amorphous InGaZnO4 (a-InGaZnO4), Zn atom (bonded to 4 O; 2.98 Å from the defect) at interstitial H (charge +1; as a hydroxyl; nearest metals Ga at 2.4 Å, Zn at 2.5 Å, Zn at 2.7 Å, Zn at 2.8 Å and Ga at 3.0 Å) by DFT-r2SCAN (remark: such values missed their lab check; a learned potential made the glass) -> ⁶⁷Zn NMR quadrupolar coupling parameter C_Q -14.4 MHz, asymmetry parameter η of the electric field gradient tensor 0.66